Calculated properties

ZnGe₄S₅ (I4/mmm) was studied in GGA-PBEsol, where its formation energy equals -0.32 eV/atom.
SnPbS₂ (tin lead sulfide) (Pmn2₁) was studied in SevenNet-0 (machine-learned potential) (remark: doubtful: it includes the strain energy of another functional's geometry), where its formation energy equals -0.48 eV/atom.
Within RPBE, the Hg-Zn-Sn compound HgZn₂Sn (F4̄3m) is found to have a formation energy of 0.18 eV/atom.
the Ti-Al compound TiAl₂ (P3̄m1) was studied in SevenNet-0 (machine-learned potential), where its formation energy equals -0.27 eV/atom.
Within SevenNet-0 (machine-learned potential), the Al-Pd-Au compound AlPd₆Au (P4/mmm) is found to have a formation energy of -0.36 eV/atom.
ordered TaW₁.₅Mo₀.₅ (Cmm2) was studied in GGA-PBEsol, where its formation energy equals -0.04 eV/atom.
ordered Hf₀.₇₅Zr₀.₂₅N (Cmmm) was studied in GGA-PBE (remark: doubtful: it includes the strain energy of another functional's geometry), where its formation energy equals -1.88 eV/atom.
ordered ZnS₀.₅Se₀.₅ (R3m) was studied in optB88-vdW, where its formation energy equals -0.83 eV/atom.
Within PET-OMAD-S (machine-learned potential), Ga₅N₄Sb (I4̄m2) is found to have a formation energy of -0.33 eV/atom.
Within GGA-PBEsol, VGeSi (P4mm) is found to have a formation energy of -0.36 eV/atom.
Pb₃SiS₈ (R3̄m) was studied in DFT-LDA, where its formation energy equals -0.23 eV/atom.
ordered Cd₀.₅Zn₀.₅S₀.₇₅Se₀.₂₅ (P3m1) was studied in GGA-PBEsol, where its formation energy equals -0.68 eV/atom.
Within GGA-PBEsol, TaSi3C4 (P3m1) is found to have a formation energy of -0.05 eV/atom.
SiGe (Cm) was studied in DFT-LDA, where its formation energy equals 0.01 eV/atom.
Within GGA-PBEsol, TaNbO5 (I4mm) is found to have a formation energy of -2.69 eV/atom.
SnSrHf₂O₆ (tin strontium hafnium oxide) (Amm2) was studied in r²SCAN, where its formation energy equals -3.13 eV/atom.